Calculations on a complex of a N atom occupying an As lattice site and a vacancy on the As sublattice in ZB GaAs (charge +3, Cs symmetry, local vibrational mode: the highest of 3, mainly a stretch of Ga-N) with HSE06 at r2SCAN's lattice yield a harmonic mode frequency ω (64-site supercell, Brillouin zone sampled at one point) of 550 1/cm. Calculations on Al-for-Co substitution at the CSL interface of B20 CoSi(001) and TiN(111) (N-terminated) (interfacial solute density of one atom per 1.15 nm², 6:15 surface cells in coincidence at 0°, TiN side strained by 1.5% and -2.4%) with RPBE (remark: the same calculation in r2SCAN missed its lab check; an idealized interface, with no sites tried inside the TiN; the host has moments that may be an artifact; the interface was relaxed in a higher electronic state) yield a Rice-Wang change in work of separation per solute atom, solute on the TiN fracture surface (negative if embrittling) of -0.57 eV. Calculations on K at an interstitial site in rock-salt PbSe (Δμ$_{i}$ = 0 for all elements, relative to the elemental phases) with r2SCAN+rVV10 with HSE06 band edges (remark: a lower state may be missing; the guest may have taken a host atom's site; not checked against measurements) yield a ΔH$_{f}$ (E$_{F}$ = E$_{VBM}$ + E$_{g}$/2) of 0.50 eV and a thermodynamically stable charge state at E$_{F}$ = E$_{VBM}$ + E$_{g}$/2 of 1 e. Calculations on the surface reaction AlH(CH$_{3}$)$_{2}$* → Al(CH$_{3}$)$_{2}$* + H* over θ-CuAl$_{2}$(101) (Al/Cu termination) with harmonic transition-state theory on rev-vdW-DF2 (remark: this method missed its lab check on barriers; it probably has a faster way to split) yield a log10 of the forward rate coefficient in s⁻¹ at 200 °C of 12.5, a log10 of the forward rate coefficient in s⁻¹ at 300 °C of 12.7, a log10 of the forward rate coefficient in s⁻¹ at 400 °C of 12.9, a log10(k$_{rev}$/s⁻¹) at 300 °C, per site at unit coverages of 10.9 and a common logarithm of the reaction probability per molecule striking the surface from the gas at 300 °C of 0.0. Calculations on gaseous GaMe2(iBu) (name: isobutyldimethylgallium) with CCSD(T)//ωB97X-D3(BJ) yield a first vertical ionization energy of 9.09 eV. With RPBE ΔSCF on r2SCAN+rVV10 geometries, we obtain for a Si atom (bonded to N and 3 C) of intact adsorbed SiMe3(NMe2) on bare Pt(111) (coverage 0.94 per nm²) (remark: not checked against measurements) a core-level Si 2p3/2 binding-energy shift (relative to Si bonded to N and 3 C in gaseous SiMe3(NMe2), after adding the adsorbate-free surface's work function) of 0.35 eV. With HSE06 on r2SCAN geometries, we obtain for an O atom (bonded to 3 Ga at 1.83 to 1.87 Å) in glassy Ga$_{2}$O$_{3}$ (sample 5, generated by quenching, no defect introduced) (remark: such values missed their lab check; a learned potential made the glass) an oxygen-17 quadrupolar coupling C_Q of 6.57 MHz. With harmonic transition-state theory on optB88-vdW//rev-vdW-DF2, we obtain for the reaction Al(C2H5)F2* → AlF2* + C2H5* on Al-terminated NiAl(100) (remark: the same calculation in rev-vdW-DF2 missed its lab check on barriers) a log10 of the forward rate coefficient in s⁻¹ at 200 °C of 6.7, a log10 of the forward rate coefficient in s⁻¹ at 300 °C of 7.7, a log10 of the forward rate coefficient in s⁻¹ at 400 °C of 8.4, a log10(k$_{rev}$/s⁻¹) at 300 °C, per site at unit coverages of 7.7 and a common logarithm of the reaction probability per molecule striking the surface from the gas at 300 °C of 0.0. With RPBE//rev-vdW-DF2, we obtain for the reaction Ru(CO)4* → Ru(CO)3* + CO* on Ru/Si-terminated CsCl-type RuSi(110) precovered with 6.2 CH3 per nm² (0.97 nm² cell) (remark: the surface itself rearranges; an adsorbed state may be short-lived; the layer rearranges into a higher form than its reference, and a lower one may exist; no saddle, as the path falls straight to the products; the top lies below the separated reactants or products) an E$_{a}$ along the proposed path (from the adsorbed reactant) of -0.21 eV. Calculations on the elementary step (CH$_{3}$)$_{3}$CNH$_{2}$* → CH$_{3}$C(CH$_{2}$)(CH$_{3}$)NH$_{2}$* + H* on PF$_{3}$-covered Ir(111) with 2.9 preadsorbed PF$_{3}$ per nm² (surface cell area 1.03 nm²) with RPBE//rev-vdW-DF2 yield a transition-state energy relative to the adsorbed reactant of 1.17 eV and a transition-state destabilization relative to the clean surface, both energies referenced to the gas (positive = less stable) of 0.37 eV. With r²SCAN, we obtain for an O atom (bonded to 4 Zn; to 5 Zn without the defect; 2.81 Å from the defect) at an O vacancy (charge 0; the missing O was bonded to 1 Ga and 3 Zn; nearest metals Zn at 1.6 Å, Zn at 1.7 Å, Ga at 1.8 Å, Zn at 2.3 Å and Zn at 3.5 Å) in amorphous Ga-Zn-O with Ga:Zn = 1:2 (remark: such values missed their lab check; a learned potential made the glass) an oxygen-17 quadrupolar coupling C_Q of 3.32 MHz and an asymmetry parameter of the nuclear quadrupole interaction of 0.77. With ωB97M-V/SMD//B3LYP-D4, we obtain for the transition state in the aqueous oxidation of the Ge-Ge bond of Ge(GeH3)3-GeH3 (a cluster model of germanium) by H2O2 (3 further explicit waters, etchant at 1 mol/L, one-step oxidation; at this point: 2 Ge-O bonds form, Ge-Ge breaks and O-O breaks) a Ge–Ge(leaving group) Wiberg bond index of 0.81, an intrinsic atomic orbital (IAO) charge on the Ge center of -0.07 e, a leaving Ge atom charge (IAO) of 0.40 e and a Wiberg index for the partially formed Ge-O bond of 0.15. Calculations on SiBr$_{2}$Cl$_{2}$* ⟶ SiBr$_{2}$Cl* + Cl* on the Si-terminated ZrSi$_{2}$(021) surface (c < a < b) with harmonic transition-state theory on RPBE//rev-vdW-DF2 (remark: DFT didn't follow the whole path) yield a log10(k$_{rev}$/s⁻¹) at 300 °C, per site at unit coverages of -2.8 and a common logarithm of the reaction probability per molecule striking the surface from the gas at 300 °C of -12.4. Calculations on a substitutional Cd impurity in W (Im$\bar{3}$m, cubic) with RPBE on r2SCAN geometries (remark: not checked against measurements) yield a Cd defect formation energy (reference: elemental bulk Cd) of 2.42 eV. Calculations on a complex of a substitutional Ga impurity and Cr at an interstitial site in diamond cubic Si (Fd$\bar{3}$m, cubic) (most favourable atomic arrangement for each defect charge) with r²SCAN yield a P$_{min}$ (q = 0), lowest principal value of the elastic dipole tensor P$_{ij}$ (P > 0 for expansion) of 5.5 eV, an intermediate principal elastic dipole component, charge 0 (sign convention: positive = expansive) of 5.5 eV and a largest principal value of the elastic dipole tensor in charge state 0 (positive for lattice expansion) of 6.1 eV. With HSE, we obtain for the N_O substitutional defect near the Al$_{2}$O$_{3}$/GaN(0001) interface (amorphous Al$_{2}$O$_{3}$ on GaN(000$\bar{1}$) (N face), interface no. 2, 4.6 Å from the interface into the Al$_{2}$O$_{3}$, site with 3 Al nearest neighbours) (remark: one site in one model; shallow levels aren't counted) a preferred charge state in the p-type limit (Fermi level at the GaN VBM) of 1 e and a most stable defect charge when the Fermi energy is at the bottom of the GaN conduction band of -1 e.